First-principles data

Within RPBE, the (100) facet of BaZnPF (P4/nmm) (8.3-Å-thick slab) (remark: doubtful: it includes the strain energy of another functional's geometry) is found to have a surface energy γ of 0.4 J/m². Within PET-OMat-S (machine-learned potential), the (010) facet of intermetallic Fe$_{2}$CoPt (Immm) (4.3-Å-thick slab) is found to have a surface energy γ of 1.9 J/m².